compound, symmetry, method, remark, result
SnTiGe₂O₈, "Imm2, #44", PBEsol, without LO-TO splitting, maximum zone-center phonon frequency (no LO-TO splitting) 800 cm-1
Hg₃S₂Se, "Immm, #71", PBEsol, -, volume per atom 21 Å³ per atom
LiBSe2, I-42d, AFQMC, -, cohesive energy of the solid 3.923 eV/atom
K4CdP2, R-3m, LDA, -, ΔE_f -0.4 eV/atom